RPBE on r2SCAN+rVV10 geometries gives one Mn adatom on freestanding monolayer h-BN with a ring vacancy of six atoms (remark: the same calculation in r2SCAN+rVV10 missed its lab check) an E_bind at the most favourable binding site, free-atom reference, positive when bound of 4.54 eV and a relative energy of the deepest site (zero: adatom on pristine sheet) of -4.61 eV.
r2SCAN predicts that an O atom (bonded to 4 In; 3.37 Å from the defect) at interstitial H (charge +1; as a hydroxyl; nearest metals In at 2.6 Å, In at 2.7 Å, In at 2.8 Å, In at 2.9 Å and In at 3.0 Å) in amorphous In-Ga-O with In:Ga = 3:1 (remark: not checked against measurements; a learned potential made the glass; includes a lasting rearrangement of the glass; without the cell's charged background, about 0.2 eV higher per unit of positive charge; with the core hole its sign may differ) has an initial-state O 1s core-level binding energy shift relative to the O average in the defect-free film of 0.14 eV and an initial-state O 1s core-level binding energy shift relative to the same atom in the defect-free structure of -0.07 eV.
RPBE//r2SCAN+rVV10 gives the etch step (*O)3SiCl + HF(g) → (*O)3SiF + HCl(g) (HF replacing Cl) on (101) surface of α-cristobalite SiO₂ with a single-silanol density of 4.9 nm⁻² (1.63 nm² cell) (remark: r2SCAN+rVV10 missed its lab check on barriers; a higher saddle may lie on the way) an E(TS) − E(adsorbed reactants) of 1.80 eV, a TS energy relative to isolated reactants of 1.39 eV and a backward barrier from the surface-bound products of 2.05 eV.
ωB97X-D3(BJ) gives an intermediate in the gas-phase ligand-exchange reaction WO₂Cl₂ + AlH₃ → WH(O)₂Cl + AlH₂Cl (singlet, with both the old and the new bonds) a W–Cl distance (bond broken in the reaction) of 2.52 Å, a Mayer bond order (MBO) of the W–Cl bond cleaved during the reaction of 0.49, an Al–H distance (bond broken in the reaction) of 1.72 Å, a Mayer bond order (MBO) of the Al–H bond cleaved during the reaction of 0.42, a separation of the tungsten and hydrogen atoms between which the reaction forms a bond of 1.83 Å and a Mayer bond order (MBO) of the W–H bond created during the reaction of 0.48.